## beta-N4Si3, Au in an interstitial position, charge -2, spin 1/2, about Cs symmetry, nucleus: N with 4 Si at 1.76 to 2.05 Å, 1.88 Å from the atom with the most spin
HSE06 results
remark: this charge is never the stable one
¹⁴N A-tensor eigenvalue of smallest magnitude: 25.8 MHz
principal component of A(¹⁴N) with the second-largest magnitude: 26.4 MHz
¹⁴N hyperfine A-tensor eigenvalue with the largest absolute value: 46.7 MHz
core spin-polarisation contribution to the ¹⁴N Fermi contact term: -6.24 MHz

## GaN, vacant Ga site next to O at the N position, charge 0, spin 1, about Cs symmetry, nucleus: N with 3 Ga at 1.87 to 1.88 Å, 3.44 Å from the atom with the most spin
HSE06 results
remark: the ground state is unsure
¹⁴N A-tensor eigenvalue of smallest magnitude: 5.36 MHz
principal component of A(¹⁴N) with the second-largest magnitude: 5.80 MHz
¹⁴N hyperfine A-tensor eigenvalue with the largest absolute value: 14.5 MHz
core spin-polarisation contribution to the ¹⁴N Fermi contact term: -3.10 MHz

## wurtzite AlN (P63mc), B on Al's site next to a vacancy of Al, charge -2, spin 1/2, about C1 symmetry, nucleus: N with 4 Al at 1.88 to 1.90 Å, 2.91 Å from the atom with the most spin
HSE06 results
¹⁴N A-tensor eigenvalue of smallest magnitude: 1.24 MHz
principal component of A(¹⁴N) with the second-largest magnitude: 1.25 MHz
¹⁴N hyperfine A-tensor eigenvalue with the largest absolute value: 5.43 MHz
core spin-polarisation contribution to the ¹⁴N Fermi contact term: -1.20 MHz